Calculated properties

We ran PBEsol on Si5C2Ge2Sn in R3m and found that its cell volume per atom is 17.1 Å³/atom.
When Ca4NPSe in Cmcm is calculated with r2SCAN, the formation energy per atom is -1.52 eV per atom.
When AlGaTeSe2 in Cm is calculated with r2SCAN+D3(BJ), the cell volume per atom is 24.9 Å³/atom.
We ran r2SCAN on MnFe2Ga3 in Cmmm and found that its cell volume per atom is 13.2 Å³/atom.
When GaIn4AsN4 in Cm is calculated with PET-OMat-S (machine-learned potential), the G_VRH is 47.55 GPa, the E_Hill is 123.4 GPa, the frequency of the highest optical mode at Γ in the computed cell is 567.8 cm-1, the GaIn4N5–GaIn4As5 mixing energy (Imm2 endmembers as reference) is 93.12 meV atom⁻¹, the Poisson's ratio (Voigt–Reuss–Hill average) is 0.297 and the empirically predicted hardness H_V is 7.181 GPa.
When Ba4Ra2As3I3 in P-1 is calculated with SOGGA, the formation energy per atom is -1.47 eV per atom.
We ran rVV10 on TlBiCl6 in P312 (remark: without LO-TO splitting) and found that its highest phonon wavenumber at q = 0 (without LO–TO splitting) is 237 cm-1.
When CsMg2GaSe4 in I-42m is calculated with r2SCAN+D3(BJ)-ATM, the cell volume per atom is 28.2 Å³/atom.
When BeCdSeTe in Pmm2 (+1.5% biaxial strain in (100), no Poisson relaxation) is calculated with HISS, the calculated band gap is 2.02 eV.
We ran MACE-MPA-0 (machine-learned potential) on NbSi2 in Cmcm and found that its lowest zone-center optical phonon frequency (negative if imaginary) is 79.55 cm-1.
We ran PBEsol on ZrSn3S7Se in R3m and found that its m_h* (harmonic average over directions) is 0.920 mₑ.
We ran SOGGA on Nb3Ru4Al in Cmmm and found that its calculated band gap is 0.00 eV.
When Zn5S3Te2 in I-4m2 is calculated with PET-MAD-S 1.6 (machine-learned potential), the formation energy per atom is -0.80 eV per atom.
When Zr3Al3Si2C4 in P-3m1 (keeping the Ti3Al3Si2C4 lattice) is calculated with PBEsol, the density of states within about 0.4 eV of the Fermi energy is 0.292 states/eV per atom.
When Li2InGaS4 in I-4 is calculated with HSE06, the calculated E_g^dir is 3.689 eV.
When NbTa4 in I4/mmm is calculated with r2SCAN, the ρ is 15.04 g cm⁻³, the average distance from each atom to its closest neighbor is 2.859 Å, the unit-cell edge length a is 3.305 Å, the c-axis lattice parameter is 16.51 Å and the average distance from the Ta site to its 8 nearest neighbors is 2.862 Å.